Task: estimate the r2SCAN result for O4RbScSi (P63, hexagonal).
Answer: crystallographic density D_x 3.04 g/cc, energy relative to competing phases 33 meV atom⁻¹ and cohesion energy 6.07 eV per atom

Q: What does r2SCAN give for Ba12Cl5F19 (P-62m, hexagonal)?
A: The crystallographic density D_x is 4.96 g/cc, the energy relative to competing phases is 5 meV atom⁻¹ and the cohesion energy is 5.27 eV per atom.

Task: estimate the PBE result for La2MgGeO6 (R-3).
Answer: crystallographic density D_x 6.47 g/cc, energy relative to competing phases 16 meV atom⁻¹ and cohesion energy 6.06 eV per atom

When F3Mg3N (Pm-3m) is measured, the density is 3.18 g/cm³ (cubic, X-ray density, powder X-ray diffraction).
Task: estimate the r2SCAN+rVV10 result for F3Mg3N (Pm-3m, cubic).
Answer: crystallographic density D_x 3.24 g/cc, energy relative to competing phases -16 meV atom⁻¹ and cohesion energy 4.70 eV per atom

Q: What does r2SCAN give for B2BeMn4V2 (I4/mcm, tetragonal)?
A: The crystallographic density D_x is 6.34 g/cc, the energy relative to competing phases is 150 meV atom⁻¹, the cohesion energy is 4.57 eV per atom and the DOS at E_F is 0.43 per eV per atom.

Task: estimate the r2SCAN result for Eu2PdRh (P21/m, monoclinic).
Answer: crystallographic density D_x 8.57 g/cc, energy relative to competing phases 52 meV atom⁻¹, cohesion energy 4.00 eV per atom and DOS at E_F 1.29 per eV per atom

Q: What does r2SCAN give for CdMnRhO4 (Imma)?
A: The crystallographic density D_x is 6.66 g/cc, the energy relative to competing phases is 55 meV atom⁻¹ and the cohesion energy is 4.45 eV per atom.

Task: estimate the r2SCAN+rVV10 result for AgBiK2 (Cmcm, orthorhombic).
Answer: crystallographic density D_x 4.72 g/cc, energy relative to competing phases -17 meV atom⁻¹ and cohesion energy 2.29 eV per atom

Q: What does PBE give for B4RhTa4 (Immm, orthorhombic)?
A: The crystallographic density D_x is 13.70 g/cc, the energy relative to competing phases is 40 meV atom⁻¹, the cohesion energy is 7.77 eV per atom and the DOS at E_F is 0.57 per eV per atom.

Task: estimate the r2SCAN result for Li2AuBi (F-43m).
Answer: crystallographic density D_x 9.10 g/cc, energy relative to competing phases 30 meV atom⁻¹, cohesion energy 2.68 eV per atom and DOS at E_F 0.10 per eV per atom

Q: What does r2SCAN give for GeLi2Pd (F-43m, cubic)?
A: The crystallographic density D_x is 5.86 g/cc, the cohesion energy is 3.33 eV per atom and the DOS at E_F is 0.33 per eV per atom.

Task: estimate the r2SCAN result for Cd2CsScTe4 (P3m1, trigonal).
Answer: crystallographic density D_x 5.26 g/cc, energy relative to competing phases 37 meV atom⁻¹ and cohesion energy 2.99 eV per atom

Q: What does r2SCAN give for MgCrSi2 (P4/mmm)?
A: The crystallographic density D_x is 3.59 g/cc, the cohesion energy is 3.56 eV per atom and the DOS at E_F is 0.21 per eV per atom.

Q: What does r2SCAN+U give for Fe2O7Ra3 (Ccce, orthorhombic)?
A: The crystallographic density D_x is 8.24 g/cc and the energy relative to competing phases is 35 meV atom⁻¹.

Task: estimate the r2SCAN+rVV10 result for ClK2LuTe2 (P63/mmc, hexagonal).
Answer: crystallographic density D_x 4.60 g/cc, energy relative to competing phases 12 meV atom⁻¹ and cohesion energy 3.93 eV per atom

Q: What does r2SCAN give for Eu4NiPt3 (Pmm2, orthorhombic)?
A: The crystallographic density D_x is 10.84 g/cc, the cohesion energy is 4.62 eV per atom and the DOS at E_F is 1.23 per eV per atom.